Calculated properties

- Co2Ge3SbO12 (Cmm2): r²SCAN+U maximum local magnetic moment 0.91 μB, μ_0M_s 0.00 T, energy change from FM to the most stable non-FM ordering -4 meV per magnetic atom
- CrTiTaO6 (P4_2nm): r²SCAN+U maximum local magnetic moment 2.42 μB, μ_0M_s 0.00 T, energy change from FM to the most stable non-FM ordering -3 meV per magnetic atom
- CrCo3 (P6_3/mmc): OFR2 maximum local magnetic moment 1.35 μB, μ_0M_s 0.27 T, abs(P(EF)) 86 %
- MgFeV2O8 (P-1): r²SCAN+U maximum local magnetic moment 3.35 μB, μ_0M_s 0.00 T, energy change from FM to the most stable non-FM ordering -10 meV per magnetic atom